Calculated properties

Nb₄Cr₄CN₃ [Amm2]; MS-PBEl; electronic DOS in a window of about ±0.4 eV centered on the Fermi energy: 0.389 states/eV per atom
Th3P4-type Pa₃As₄, point defect Sb_As, 1 of 16 replaced; r2SCAN+D3(BJ); electronic DOS in a window of about ±0.4 eV centered on the Fermi energy: 1.643 states/eV per atom